Calculated properties

polar orthorhombic (Pca21) HfO2 with In on 3.12% of the cation sites and Ta on 3.12% of the cation sites, mechanically free, single Hf30InTaO64 SQS, monodomain, long axis as 1, polarization as 3, sign of P taken from the fluorite reference
functional: GGA-PBEsol
remark: not checked against measurements
C11: 382 GPa
C22: 395 GPa
C33: 385 GPa
C23: 131 GPa
C13: 115 GPa
C12: 150 GPa

dissociative electron capture by gaseous WHF3 to give WHF2 + F⁻
functional: B2GP-PLYP-D3(BJ)//ωB97X-D3(BJ)
remark: not checked against measurements; a ground state's spin is unsure
thermochemical threshold at 0 K: 2.23 eV

Σ = 17 [1-10](223) symmetrical tilt boundary in NaCl-type MgO
functional: HSE
remark: from thin grains and few k-points, so it can be tenths of an eV off; the two grains' band edges are offset, which narrows the gap
calculated Eg: 5.12 eV
highest occupied level vs. bulk VBM: 0.36 eV
E_LUL − E_CBM,bulk: -1.03 eV

TiSi (titanium monosilicide) (Pnma, no. 62), point defect Ni(Si)
functional: RPBE
remark: not checked against measurements
formation energy above that of the most favorable Ni site, at the Ti-rich extreme where the formation energy of a native defect falls to zero: 0.00 eV
formation energy above that of the most favorable Ni site, at the Si-rich extreme where the formation energy of a native defect falls to zero: 2.36 eV
defect formation energy relative to the lowest-energy Ni site, with chemical potentials halfway between their extremes: 0.00 eV

two-atom system of uncharged Cd and Lu in free space, b = 0 trajectory on the lowest electronic state found, as a function of relative translational energy
functional: scalar-relativistic r2SCAN
remark: not checked against measurements
minimum internuclear distance at a collision energy of 1000 eV: 0.723 angstrom
minimum internuclear distance at a collision energy of 3000 eV: 0.533 angstrom

transfer of one hydrogen atom from adsorbed MoH2 to the Mo/N-terminated β-Mo2N(001) surface to leave adsorbed MoH
functional: r2SCAN+rVV10//rev-vdW-DF2
remark: this method puts whole depositions too far uphill
reaction energy for separately adsorbed reactants and products: 0.62 eV

gas-phase reaction W(NMe2)6 → W(NMe2)5 + NMe2
functional: PBE0-D3(BJ)
r(W-N), leaving ligand, reactant geometry: 2.021 angstrom
total WMBO to the leaving ligand: 0.86
relaxed bond force constant k_relaxed for the bond that dissociates: 288 N/m
Bader charge of the leaving ligand in the reactant: -0.46 e
electronic dissociation energy to unrelaxed fragments: 325 kJ mol⁻¹

gaseous SiF4(PMe3)⁻, doublet, in loosely held pieces, anion of: tetrafluoro(trimethylphosphine)silicon
functional: ωB97X-D3(BJ)
remark: the ion is at best metastable
d_min(Si–F): 1.644 angstrom
distance between Si and P: 5.028 angstrom

germanium-I, point defect Ru(Ge), spin magnetic moments of 0 and 1 μB in charge states 0 and -1, respectively
functional: HISS
remark: the carrier changes its orbital on the way; such barriers missed their lab check, and real ones can be far lower
activation barrier for capture of an electron at charge 0, Marcus model: 0.00 eV
hole capture barrier from Marcus theory (initial charge state -1): 0.78 eV

the reaction Ti(C2H5)(CH3)Cl2* → Ti(C2H4)(CH3)Cl2* + H* on Al-terminated γ-TiAl(110)
functional: optB88-vdW//rev-vdW-DF2
remark: this method puts whole depositions too far uphill
reaction energy for separately adsorbed reactants and products: 0.08 eV

gaseous Ti(C5Me5)(OMe)2, name: dimethoxo(pentamethylcyclopentadienyl)titanium
functional: binary-encounter-Bethe (BEB) theory on Hartree-Fock orbitals with an ωB97M-V threshold
remark: not checked against measurements; Hartree-Fock's electronic state may differ from DFT's
peak total electron-impact ionisation cross-section: 36.0 Å²
electron energy at which the ionization cross section peaks: 77 eV

C on Si's site near the interface of nitrided SiO2 on 4H-SiC(11-20), 0.9 Å into the 4H-SiC from interface 2, at a site bonded to 1 C + 2 N + 1 O
functional: HSE
remark: one site in one model; this method missed its lab check
C-13 Fermi-contact coupling constant of the atom with the highest spin density, charge state -1: 249.6 MHz